| Formula | Space group | Functional | D(E) averaged from about 0.4 eV below to about 0.4 eV above EF [states/eV per atom] |
|---|---|---|---|
| In2GaAsSb2 | #22 | DFT-LDA | 0.427 |